Calculated properties

compound  space group  system  functional  remark  result
alpha-CaB2H8  Fddd  neutral H vacancy (site 1 of 2), 44-atom cell  PBEsol  doubtful: two programs disagree under PBEsol  maximum atom-resolved spin moment 0.312 Bohr magnetons
Fe2SnBiO6  R3  -  HLE17  not the ground state  electronic DOS in a window of about ±0.4 eV centered on the Fermi energy 0.382 states/eV per atom; spin polarization around the Fermi energy -100 %; maximum atom-resolved spin moment 3.893 Bohr magnetons